Calculated properties

Crystal & Case & Theory & Remark & Thermochemical onset at 0 K [eV] \\
\hline
electron-attachment-induced fragmentation of vapor-phase SrI2 into SrI⁻ and neutral I & - & r2SCAN-D4//ωB97X-D3(BJ) & not checked against measurements & 2.59 \\
gas-phase dissociative ionization e⁻ + SiCl2(OiPr) → SiCl(OiPr)⁺ + Cl + 2 e⁻ & - & CCSD(T)//ωB97X-D3(BJ) & not checked against measurements & 11.57 \\
the gas-phase dissociative ionization e⁻ + InEt → In⁺ + C2H5 + 2 e⁻ & - & B2GP-PLYP-D3(BJ)//ωB97X-D3(BJ) & not checked against measurements & 7.67 \\
gas-phase dissociative ionization e⁻ + Mo(NtBu)(NH2) → Mo(NH2)⁺ + NtBu + 2 e⁻ & - & r2SCAN-D4//ωB97X-D3(BJ) & not checked against measurements & 11.35 \\
dissociative electron capture by gaseous ClNO2 to give NO2 + Cl⁻ & - & r2SCAN-D4//ωB97X-D3(BJ) & not checked against measurements & -1.99 \\
gas-phase dissociative ionization e⁻ + InMe(NH3) → In(NH3)⁺ + CH3 + 2 e⁻ & - & ωB97M-V//ωB97X-D3(BJ) & not checked against measurements & 7.21 \\
electron-induced loss of a singly charged hydrogen cation from gas-phase C4H2 leaving neutral CHCCC and 2 free electrons & parent molecule: butadiyne & CCSD(T)//ωB97X-D3(BJ) & - & 19.30 \\
gas-phase dissociative electron attachment e⁻ + Ru(iPrCp) → Ru⁻ + iPrCp & - & ωB97M-V//ωB97X-D3(BJ) & not checked against measurements; an atom's spin-orbit lowering may be too small & 2.35 \\